We ran PBEsol on ordered Hf₂Sn₀.₅Ge₀.₅(101) surface (P4/mcc) (4.2 Å film) and found that its density of electronic states g(E) within roughly 0.2 eV on either side of the Fermi level is 1.255 states/eV per atom.
When Hf₂In₄Ga(100) surface (P4/mbm) (5.0 Å film) is calculated with PBEsol, the density of electronic states g(E) within roughly 0.2 eV on either side of the Fermi level is 0.748 states/eV per atom.
We ran r²SCAN on Nb₂Mo₃ (C2/m) and found that its density of electronic states g(E) within roughly 0.2 eV on either side of the Fermi level is 0.553 states/eV per atom.
When Ti₂CO(110) surface (I4₁/amd) (6.0 Å film) is calculated with PBEsol, the density of electronic states g(E) within roughly 0.2 eV on either side of the Fermi level is 0.571 states/eV per atom.
We ran PBEsol on ordered Hf₀.₇₅Ti₀.₂₅As(112̄0) surface (P3m1) (3.7 Å film) and found that its density of electronic states g(E) within roughly 0.2 eV on either side of the Fermi level is 0.591 states/eV per atom.
We ran PBEsol on TbNi₂B₂C (I4/mmm) and found that its density of electronic states g(E) within roughly 0.2 eV on either side of the Fermi level is 1.384 states/eV per atom, its spin polarization ratio near the Fermi energy is -70.09 % and its maximum site-projected spin moment is 5.864 Bohr magnetons.
We ran PBEsol+SOC on a (101) film of NbPd (about 9 Å thick ({111} on the underlying cubic axes)) and found that its density of electronic states g(E) within roughly 0.2 eV on either side of the Fermi level is 0.995 states/eV per atom.
When Pd3In (Pm-3m) is calculated with PBEsol, the density of electronic states g(E) within roughly 0.2 eV on either side of the Fermi level is 0.826 states/eV per atom and the mean Fermi speed is 3.515 10⁵ m/s.
We ran HSE12s on the (001) surface of LaNiCu2 (P-1) (12.0 Å film) and found that its density of electronic states g(E) within roughly 0.2 eV on either side of the Fermi level is 0.537 states/eV per atom.
We ran HSE06 on IrRh₃(100) surface (I4/mmm) (3.8 Å film) and found that its density of electronic states g(E) within roughly 0.2 eV on either side of the Fermi level is 0.927 states/eV per atom.
We ran r²SCAN on rocksalt zirconium(III) nitride(110) surface (9.7 Å film) and found that its density of electronic states g(E) within roughly 0.2 eV on either side of the Fermi level is 0.378 states/eV per atom.
When a (101̄0)-oriented film of Ti₆CuTe₂ (about 12 Å thick (on the ordered crystal's own axes), with Hf for the outermost Ti) is calculated with r²SCAN, the density of electronic states g(E) within roughly 0.2 eV on either side of the Fermi level is 0.723 states/eV per atom, the spin polarization ratio near the Fermi energy is 18.14 % and the maximum site-projected spin moment is 0.708 Bohr magnetons.
When WRu₂Al(110) surface (Fm3̄m) (10.7 Å film) is calculated with PBEsol, the density of electronic states g(E) within roughly 0.2 eV on either side of the Fermi level is 0.583 states/eV per atom.
We ran PBEsol on Co₂Si₃(0001) surface (P3̄m1) (13.9 Å film) and found that its density of electronic states g(E) within roughly 0.2 eV on either side of the Fermi level is 0.402 states/eV per atom, its spin polarization ratio near the Fermi energy is 18.92 % and its maximum site-projected spin moment is 0.369 Bohr magnetons.
We ran r2SCAN+D3(BJ)-ATM on Sc₄ZrZn (P4/mmm) and found that its density of electronic states g(E) within roughly 0.2 eV on either side of the Fermi level is 1.149 states/eV per atom.
We ran r2SCAN+rVV10 on a nanosheet of TaMo₂S₃Se₃ (Cm) (2 layers) and found that its density of electronic states g(E) within roughly 0.2 eV on either side of the Fermi level is 0.339 states/eV per atom.
We ran r2SCAN+SOC on BaLaPd₂P₂(112̄0) surface (P3̄m1) (4.2 Å film) (remark: doubtful) and found that its density of electronic states g(E) within roughly 0.2 eV on either side of the Fermi level is 0.796 states/eV per atom.
We ran HISS on TiNb₅Mo₆(001) surface (Immm) (13.5 Å film) and found that its density of electronic states g(E) within roughly 0.2 eV on either side of the Fermi level is 0.757 states/eV per atom.
When a (010)-oriented film of CoPt₃Ni₃ (about 7 Å thick (on the ordered crystal's own axes), with Ru for the outermost Pt) is calculated with BLYP, the density of electronic states g(E) within roughly 0.2 eV on either side of the Fermi level is 1.434 states/eV per atom, the spin polarization ratio near the Fermi energy is -52.15 % and the maximum site-projected spin moment is 1.929 Bohr magnetons.
When RhCo₂Pt(100) surface (I4̄m2) (5.5 Å film) is calculated with r²SCAN, the density of electronic states g(E) within roughly 0.2 eV on either side of the Fermi level is 0.947 states/eV per atom and the maximum site-projected spin moment is 2.223 Bohr magnetons.
We ran rVV10 on rhenium ditelluride(001) surface (Pa3̄) (13.1 Å film) and found that its density of electronic states g(E) within roughly 0.2 eV on either side of the Fermi level is 0.599 states/eV per atom.
We ran r²SCAN on tungsten tetraboride(101̄0) surface (P6₃/mmc) (5.1 Å film) and found that its density of electronic states g(E) within roughly 0.2 eV on either side of the Fermi level is 0.277 states/eV per atom.
We ran r²SCAN on VRuO₃(010) surface (P1̄) (8.5 Å film) (remark: doubtful) and found that its density of electronic states g(E) within roughly 0.2 eV on either side of the Fermi level is 0.302 states/eV per atom, its spin polarization ratio near the Fermi energy is 91.21 % and its maximum site-projected spin moment is 1.283 Bohr magnetons.
When TaNb₆(100) surface (I4/mmm) (6.5 Å film) is calculated with HISS (remark: doubtful: the cells may differ in a second way, such as a distortion that only some of them made, so their differences needn't come from the stated change), the density of electronic states g(E) within roughly 0.2 eV on either side of the Fermi level is 0.839 states/eV per atom.
When Sc₃Ni₂Ga(110) surface (P4/mmm) (11.2 Å film) is calculated with HISS, the density of electronic states g(E) within roughly 0.2 eV on either side of the Fermi level is 0.502 states/eV per atom.
When MnFeCoNi(112̄0) surface (P3m1) (3.7 Å film) is calculated with PBEsol (remark: doubtful: the cells may differ in a second way, such as a distortion that only some of them made, so their differences needn't come from the stated change), the density of electronic states g(E) within roughly 0.2 eV on either side of the Fermi level is 1.067 states/eV per atom, the spin polarization ratio near the Fermi energy is -59.06 % and the maximum site-projected spin moment is 3.821 Bohr magnetons.
When Ag₅Al₄ (I4/mmm) is calculated with LDA, the density of electronic states g(E) within roughly 0.2 eV on either side of the Fermi level is 0.353 states/eV per atom.
When the (001) surface of ScZrTe (P4/nmm) (7.9 Å film) is calculated with r2SCAN+SOC, the density of electronic states g(E) within roughly 0.2 eV on either side of the Fermi level is 1.464 states/eV per atom.
We ran HSE06 on RuNi₃Al₄ (P4/mmm) and found that its density of electronic states g(E) within roughly 0.2 eV on either side of the Fermi level is 0.241 states/eV per atom.
We ran r2SCAN+SOC on Ir₂Pt(0001) surface (P3̄m1) (6.7 Å film) and found that its density of electronic states g(E) within roughly 0.2 eV on either side of the Fermi level is 1.524 states/eV per atom.
We ran HSE06 on a (100) film of SrIrNiSb2 (about 11 Å thick (on the ordered crystal's own axes)) and found that its density of electronic states g(E) within roughly 0.2 eV on either side of the Fermi level is 0.488 states/eV per atom.
When a nanosheet of ordered HfTaS₁.₅Se₂.₅ (Pm) (1 layer) is calculated with rev-vdW-DF2, the density of electronic states g(E) within roughly 0.2 eV on either side of the Fermi level is 0.433 states/eV per atom.